Relaxed structures from a DFT study of Ti on Zr's site in a stack of amorphous ZrO2 between TiN(001) electrodes with 5.2 more O per nm²

They can include metastable forms and reference structures, such as a clean host or a free molecule. Learned potentials proposed many of the starting structures, and made any amorphous part.

A periodic cell (N65O116Ti66Zr51), relaxed in r2SCAN:
298
Lattice="10.79 0 0 0 10.79 0 -0.3467 -0.4592 28.3002" pbc="T T T"
Ti 5.025 5.871 0.027
Ti 6.674 8.296 0.028
N 10.382 0.437 0.102
N 7.916 2.093 0.117
N 1.276 2.964 0.145
N 2.917 5.472 0.124
N 0.438 7.171 0.105
Ti 2.482 7.54 0.057
N 8.752 8.743 0.139
N 6.243 10.397 0.112
N 3.755 1.285 0.224
N 5.438 3.767 0.156
N 9.597 4.577 0.158
N 7.09 6.251 0.15
N 4.572 7.91 0.247
Ti 4.173 9.953 0.163
N 2.114 9.55 0.257
N 8.333 0.036 2.165
Ti 10.409 0.428 2.17
N 1.676 0.87 2.194
Ti 3.726 1.306 2.239
N 5.839 1.696 2.171
Ti 7.938 2.118 2.201
N 9.992 2.519 2.155
Ti 1.252 2.918 2.215
N 3.338 3.369 2.16
Ti 5.442 3.773 2.23
N 7.506 4.18 2.188
Ti 9.58 4.602 2.195
N 0.851 5.03 2.165
Ti 2.904 5.421 2.236
N 5.006 5.841 2.191
Ti 7.111 6.246 2.242
N 9.162 6.678 2.173
Ti 0.414 7.128 2.203
N 2.501 7.507 2.186
N 6.676 8.334 2.19
Ti 8.781 8.767 2.191
N 0.021 9.177 2.234
N 4.175 9.997 2.236
Ti 6.279 10.419 2.24
Ti 4.589 7.899 2.264
Ti 2.046 9.605 2.262
Ti 8.324 0.039 4.322
N 10.399 0.458 4.308
N 3.758 1.287 4.348
Ti 5.84 1.698 4.311
N 7.912 2.113 4.309
Ti 9.985 2.527 4.312
N 1.268 2.951 4.329
Ti 3.341 3.371 4.339
N 5.421 3.776 4.33
Ti 7.503 4.184 4.34
N 9.571 4.605 4.32
Ti 0.85 5.029 4.338
N 2.924 5.438 4.342
Ti 5.003 5.856 4.326
N 7.084 6.263 4.345
Ti 9.159 6.681 4.311
N 0.433 7.099 4.337
Ti 2.5 7.511 4.335
Ti 6.675 8.341 4.301
N 8.737 8.752 4.321
Ti 4.182 9.993 4.311
N 6.253 10.413 4.332
Ti 1.677 0.871 4.384
N 4.591 7.924 4.365
Ti 0.015 9.171 4.379
N 2.097 9.587 4.37
N 8.315 0.044 6.444
Ti 10.391 0.478 6.43
Ti 7.91 2.116 6.405
N 9.984 2.534 6.447
Ti 1.261 2.962 6.43
Ti 5.409 3.779 6.425
Ti 2.928 5.472 6.445
Ti 8.697 8.733 6.437
Ti 6.21 10.404 6.449
N 1.69 0.875 6.493
Ti 3.781 1.265 6.457
N 5.835 1.709 6.463
N 3.339 3.369 6.494
N 7.491 4.185 6.475
Ti 9.569 4.612 6.453
N 0.854 5.027 6.494
N 5.006 5.852 6.484
Ti 7.096 6.269 6.455
N 9.142 6.683 6.463
Ti 0.392 7.08 6.459
N 2.506 7.517 6.499
Ti 4.622 7.943 6.488
N 6.663 8.336 6.482
N 0.021 9.172 6.482
Ti 2.154 9.579 6.466
N 4.177 9.996 6.461
N 10.361 0.483 8.445
N 3.787 1.28 8.522
N 7.918 2.104 8.493
N 5.402 3.787 8.505
N 9.572 4.578 8.463
N 2.939 5.473 8.544
N 7.089 6.213 8.531
N 4.59 7.905 8.489
N 8.735 8.799 8.462
N 6.23 10.458 8.453
Ti 1.699 0.88 8.6
N 1.254 2.944 8.601
N 0.379 7.092 8.56
Ti -0.048 9.167 8.602
N 2.13 9.612 8.617
Ti 8.301 0.092 8.67
Ti 3.372 3.39 8.723
Ti 7.52 4.121 8.676
Ti 0.818 5.058 8.74
Ti 5.78 1.736 8.79
Ti 9.981 2.52 8.839
Ti 5.002 5.836 8.794
Ti 2.524 7.522 8.803
Ti 6.717 8.344 9.05
Ti 9.043 6.705 9.062
Ti 4.353 9.927 9.151
O 5.661 9.082 10.436
O 0.013 9.342 10.447
O 8.1 0.089 10.487
O 1.484 0.85 10.491
O 7.598 3.889 10.523
O 7.824 7.687 10.462
O 5.847 1.897 10.618
O 3.28 3.296 10.58
O 0.93 4.891 10.581
O 5.162 5.954 10.632
O 2.606 7.82 10.605
O 10.018 2.536 10.662
O 9.274 5.874 10.701
O 3.712 10.384 10.88
Ti 1.843 9.821 10.981
Zr 1.338 2.891 11.296
Zr 7.292 5.669 11.606
Zr 7.884 1.966 11.664
Zr 9.104 9.416 11.839
Zr 3.82 6.711 12.133
Zr 4.618 2.793 12.27
Zr 10.602 5.713 12.259
Zr 5.457 9.941 12.326
O 10.192 7.719 12.394
O 9.257 0.526 12.522
O 7.283 9.03 12.537
O 6.234 4.059 12.639
O 2.597 1.973 12.672
O 1.27 9.897 12.69
O 4.048 8.551 12.821
O 6.241 1.031 12.885
O 3.71 4.683 12.927
O 1.816 6.663 12.863
O 0.877 4.038 12.979
O 8.712 5.272 13.115
O 6.202 6.64 13.066
O 8.422 2.591 13.531
O 4.077 0.01 13.898
Zr 2.112 0.61 14.126
Zr 0.472 8.229 14.095
O 9.294 9.271 14.099
O 4.713 2.767 14.282
O 3.962 6.584 14.29
Zr 2.131 5.188 14.364
Zr 9.142 0.83 14.54
Zr 5.43 5.024 14.453
O 0.139 6.133 14.463
Zr 7.425 8.038 14.473
O 5.904 9.285 14.515
O 0.304 1.372 14.6
Zr 8.434 4.164 14.967
Zr 3.937 8.704 14.953
O 2.021 9.396 15.01
Zr 5.451 1.037 15.116
O 7.177 6.111 15.325
O 7.38 0.776 15.728
O 6.667 3.728 15.763
O 2.462 1.461 15.939
O 9.327 2.56 15.973
O 1.106 4.159 15.982
O 2.171 6.638 15.957
O -0.103 8.107 16.015
O 4.333 4.891 16.257
O 9.748 -0.011 16.438
O 9.257 5.279 16.521
O 4.507 10.276 16.469
Zr 0.588 2.287 16.593
O 4.683 7.69 16.577
O 7.428 8.317 16.569
Zr 0.281 6.145 16.697
O 4.86 1.961 16.812
Zr 3.437 6.329 17.545
Zr 8.416 1.019 17.622
Zr 5.484 3.664 17.648
Zr 7.995 6.544 17.592
Zr 0.043 9.408 17.587
O 1.122 0.395 17.768
Zr 5.705 9.035 17.802
Zr 3.313 0.944 17.874
O 9.958 7.393 18.179
O 9.992 2.208 18.409
O 7.242 2.642 18.44
O 1.443 5.902 18.41
O 6.955 -0.156 18.481
O 1.91 2.613 18.459
O 6.579 5.393 18.509
O 1.797 8.717 18.48
O 4.025 4.776 18.727
O 4.422 7.602 19.047
O 4.465 10.265 19.02
O 9.649 10.342 19.024
O 7.135 7.92 19.083
O 4.456 2.222 19.177
O 9.214 5.269 19.197
Zr 0.429 1.171 19.679
O 2.369 0.381 19.926
Zr 0.026 6.501 19.94
Zr 2.903 3.648 19.993
Zr 8.18 3.734 19.963
Zr 3.03 9.03 20.017
Zr 5.942 0.898 20.168
Zr 5.911 6.68 20.413
Zr 8.206 9.349 20.483
O 10.007 8.206 20.727
O 8.01 0.689 20.756
O 6.442 2.739 20.971
O 1.646 7.635 21.006
O 6.219 9.736 20.988
O 1.284 2.551 21.074
O 1.727 5.074 21.079
O 9.509 2.882 21.234
O 7.211 5.101 21.223
O 4.538 5.311 21.346
O 0.224 0.22 21.586
O 10.02 5.58 21.648
O 7.307 7.575 21.595
O 4.379 7.819 21.597
O 3.68 2.926 21.675
O 4.671 0.642 21.817
Zr 2.636 1.089 21.983
O 2.743 9.768 21.988
Zr 2.869 6.334 22.322
Zr 0.489 8.927 22.324
Zr 5.558 3.787 22.416
Zr 0.291 4.026 22.392
O 8.909 9.733 22.443
Zr 9.05 1.13 22.489
Zr 5.006 9.556 22.654
Zr 8.255 6.199 22.758
O 7.728 2.371 23.493
O 9.98 7.634 23.556
O 1.919 7.741 23.566
O 10.399 2.495 23.681
O 6.683 5.106 23.726
O 2.118 1.795 23.831
O 1.472 5.124 23.78
O 3.973 5.7 23.984
O 6.61 9.928 23.973
O 1.05 10.078 24.022
O 4.866 2.873 24.053
O 9.516 4.943 24.059
O 7.512 7.397 24.295
O 3.955 -0.206 24.372
O 9.425 0.283 24.419
O 4.632 8.231 24.402
Zr 8.591 9.185 24.477
Zr 8.622 3.306 24.934
Zr 5.696 6.53 24.923
Zr 0.461 1.043 24.97
Zr 2.461 9.012 25.047
Zr 3.783 1.759 25.158
Zr -0.271 6.437 25.286
Zr 2.709 5.178 25.569
Zr 5.634 9.819 25.784
O 9.95 8.29 26.021
O 1.977 7.106 26.207
O 2 1.17 26.336
O 9.811 2.174 26.302
O 0.68 4.788 26.327
O 7.742 10.097 26.331
O 5.311 1.023 26.416
O 3.158 3.37 26.359
O 7.228 3.653 26.351
O 4.606 5.625 26.447
O 8.945 5.932 26.419
O 6.166 7.893 26.491
O 0.819 9.973 26.523
O 3.743 9.42 26.618
Ti -0.254 8.832 27.762
Ti 1.422 0.351 27.969
Ti 7.957 -0.456 28.127
Ti 7.146 3.707 28.115
Ti 9.667 2.082 28.168
Ti 0.511 4.559 28.168
Ti 8.814 6.226 28.189
Ti 5.479 1.26 28.291
Ti 2.962 2.915 28.256
